Calculated properties

gaseous TeH(NCO), name: hydrido(isocyanato)tellurium by r2SCAN-D4//ωB97X-D3(BJ) (remark: not checked against measurements) → ionisation energy (vertical) 8.66 eV, adiabatic ionisation potential (AIP) 8.59 eV, E(neutral) − E(anion) with both at the neutral equilibrium geometry 0.59 eV, adiabatic electron affinity Eea 1.73 eV, vertical detachment energy (VDE) of the anion 2.88 eV
gaseous CuFCl, name: chlorofluorocopper by ωB97M-V//ωB97X-D3(BJ) → Cu 3d character of the excess-electron orbital in the relaxed anion 69 %, Cu 4s character of the excess-electron orbital in the relaxed anion 20 %, F 2p character of the excess-electron orbital in the relaxed anion 5 %, RMS orbital radius of the additional electron in the relaxed negative ion 1.1 Å
m-ZrO2 (space group P21/c) with substitutional Al at 3.12% and Y at 3.12% of cation sites plus charge-compensating vacancies at 1.56% of O sites, zero stress, one Zr30AlYO63 special quasirandom structure (SQS) by HSE06 on r2SCAN+rVV10 geometries (remark: not checked against measurements) → energy relative to the polar orthorhombic Pca2_1 phase -54.1 meV per formula unit
hexafluoroacetylacetone (enol) adsorbed on amorphous SiO2 with 4.1 Si-CH3 per nm², non-dissociative adsorption, θ = 0.69 nm⁻² by r2SCAN+rVV10 (remark: not checked against measurements; one small patch, and a learned potential made the glass; at best metastable, as a reacted form is lower in r2SCAN+rVV10) → adsorption energy (negative if bound) -0.72 eV